Computed values

r2SCAN, static, by perturbation theory run on K2TiWO6 (potassium titanium tungsten oxide) (R3m) finished: static Kurtz–Perry effective NLO coefficient dKP = 19.95 pm/V, max. static d_eff (all polarizations parallel) = 25.56 pm/V